Computed values

| Compound | Functional | First reactant's reacting W–C bond length [Å] | BO_Mayer(W–C) of the reacting bond in reactant 1 | Hirshfeld partial charge on the W atom of the first reactant [e] | d(H–N) of the reacting bond in the second reactant [Å] | Mayer's bond order for the reacting hydrogen-nitrogen bond in the second-listed reactant |
|---|---|---|---|---|---|---|
| gas-phase reaction W(CH₃)₆ + N₂H₄ → W(NH₂NH)(CH₃)₅ + CH₄ | ωB97X-D3(BJ) | 2.13 | 1.09 | 0.64 | 1.02 | 0.99 |